Calculated properties

dielectric-dependent range-separated hybrid r2SCAN predicts that hydrogen atom replacing selenium in a free-standing 2H-WSe2 monolayer has a favoured charge state q for E_F in the middle of the gap of 0.00 e, a maximum stable charge state of 1 e and a smallest stable q (signed) of -1 e.

rev-vdW-DF2 gives an adatom of O on free-standing monolayer ZrNCl (β) a favoured charge state q for E_F in the middle of the gap of 0.00 e.

HSE06 gives a vacancy on an outer site of N in free-standing monolayer MoSi2N4 a favoured charge state q for E_F in the middle of the gap of 0.00 e, a maximum stable charge state of 1 e and a smallest stable q (signed) of -1 e.

HSE06 gives lanthanum atom replacing tungsten in a free-standing 2H-WS2 monolayer (remark: a further charge may be stable; a charge is only barely stable) a favoured charge state q for E_F in the middle of the gap of -1 e, a maximum stable charge state of 1 e and a smallest stable q (signed) of -2 e.

dielectric-dependent range-separated hybrid r2SCAN gives CN-for-S substitution in a suspended 2H-MoS2 monolayer a favoured charge state q for E_F in the middle of the gap of 0.00 e, a maximum stable charge state of 1 e and a smallest stable q (signed) of -1 e.

dielectric-dependent range-separated hybrid r2SCAN predicts that Hf substitutional at the Zr site of freestanding single-layer 1T-ZrS2 has a favoured charge state q for E_F in the middle of the gap of 0.00 e and a single stable charge state of 0.00 e.

rev-vdW-DF2 predicts that Bi_ads on free-standing monolayer penta-PdSe2 has a favoured charge state q for E_F in the middle of the gap of 0.00 e.

dielectric-dependent range-separated hybrid r2SCAN gives oxygen atom replacing tellurium in a free-standing 2H-WTe2 monolayer (remark: a charge is only barely stable) a favoured charge state q for E_F in the middle of the gap of 0.00 e, a maximum stable charge state of 0.00 e and a smallest stable q (signed) of -1 e.

HSE06 gives S site substituted by NH in free-standing 2D 1T-SnS2 a favoured charge state q for E_F in the middle of the gap of 0.00 e and a single stable charge state of 0.00 e.

dielectric-dependent range-separated hybrid r2SCAN gives aluminum atom replacing molybdenum in a free-standing 2H-MoTe2 monolayer a favoured charge state q for E_F in the middle of the gap of 0.00 e, a maximum stable charge state of 1 e and a smallest stable q (signed) of -2 e.

r2SCAN+rVV10 predicts that Ru substitutional at the Pt site of freestanding single-layer 1T-PtS2 has a favoured charge state q for E_F in the middle of the gap of 0.00 e.

dielectric-dependent range-separated hybrid r2SCAN gives Cl adatom on a freestanding 1T-phase ZrSe2 monolayer a favoured charge state q for E_F in the middle of the gap of -1 e, a maximum stable charge state of 1 e and a smallest stable q (signed) of -1 e.

dielectric-dependent range-separated hybrid r2SCAN predicts that free-standing InSe monolayer with Sn at the Se site has a favoured charge state q for E_F in the middle of the gap of 0.00 e, a maximum stable charge state of 1 e and a smallest stable q (signed) of -2 e.

rev-vdW-DF2 gives the H adatom defect in free-standing monolayer h-BN a favoured charge state q for E_F in the middle of the gap of -1 e.

dielectric-dependent range-separated hybrid r2SCAN gives a vacancy of S in free-standing monolayer PdS2 (pentagonal) a favoured charge state q for E_F in the middle of the gap of 0.00 e, a maximum stable charge state of 1 e and a smallest stable q (signed) of -1 e.

r2SCAN+rVV10 gives an adatom of Au on the Se face of free-standing Janus 2H-MoSSe monolayer a favoured charge state q for E_F in the middle of the gap of 0.00 e.